formula & system & theory & remark & result \\
\hline
shorted thin-film capacitor of wurtzite-structured Al₀.₆₇Sc₀.₃₃N(0001) with N-terminated ZrN(111) as top and bottom electrodes & 8 cation planes thick, ordered alloy with zigzag chains of the rarer cation, rock-salt ZrN strained to fit the film, abrupt single-domain model, at the interface that the polarization points away from & r2SCAN+rVV10 & not checked against measurements; an electrode reconstructed & N(film)–Zr(electrode) contacts per unit interface area 7.2 per nm²; shortest distance from a film nitrogen atom to an electrode zirconium atom 2.10 Å; average contact length d_avg from nitrogen in the film to zirconium in the electrode 2.10 Å; Al(film)–Zr(electrode) contacts per unit interface area 14.5 per nm²; shortest distance from a film aluminum atom to an electrode zirconium atom 3.32 Å; average contact length d_avg from aluminum in the film to zirconium in the electrode 3.35 Å \\
shorted thin-film capacitor of wurtzite-structured GaN(0001) with Zr-terminated ZrN(111) as top and bottom electrodes & 8 cation planes thick, rock-salt ZrN strained to fit the film, abrupt single-domain model, at the interface that the polarization points away from & r2SCAN+rVV10 & not checked against measurements & N(film)–Zr(electrode) contacts per unit interface area 34.2 per nm²; shortest distance from a film nitrogen atom to an electrode zirconium atom 2.50 Å; average contact length d_avg from nitrogen in the film to zirconium in the electrode 2.51 Å; Ga(film)–Zr(electrode) contacts per unit interface area 34.2 per nm²; shortest distance from a film gallium atom to an electrode zirconium atom 3.06 Å; average contact length d_avg from gallium in the film to zirconium in the electrode 3.07 Å \\
short-circuited Zr/wz-Al₀.₇₅Sc₀.₂₅N/Zr heterostructure with all layers (0001)-oriented & 8 cation planes thick, ordered alloy with zigzag chains of the rarer cation, hcp Zr strained to fit the film, single domain, at the interface that the polarization points toward & r2SCAN+rVV10 & not checked against measurements; an interface reacted & N(film)–Zr(electrode) contacts per unit interface area 2.8 per nm²; shortest distance from a film nitrogen atom to an electrode zirconium atom 2.63 Å; average contact length d_avg from nitrogen in the film to zirconium in the electrode 2.63 Å; Al(film)–Zr(electrode) contacts per unit interface area 25.1 per nm²; shortest distance from a film aluminum atom to an electrode zirconium atom 2.93 Å; average contact length d_avg from aluminum in the film to zirconium in the electrode 3.03 Å \\
(0001)-oriented wurtzite-type GaN between Zr-terminated ZrB₂(0001) electrodes at zero bias & 8 cation planes thick, AlB2-type ZrB2 strained to fit the film, abrupt single-domain model, at the interface that the polarization points toward & r2SCAN+rVV10 & not checked against measurements; the film reconstructed here & N(film)–Zr(electrode) contacts per unit interface area 34.2 per nm²; shortest distance from a film nitrogen atom to an electrode zirconium atom 2.40 Å; average contact length d_avg from nitrogen in the film to zirconium in the electrode 2.41 Å; Ga(film)–Zr(electrode) contacts per unit interface area 34.2 per nm²; shortest distance from a film gallium atom to an electrode zirconium atom 3.13 Å; average contact length d_avg from gallium in the film to zirconium in the electrode 3.14 Å \\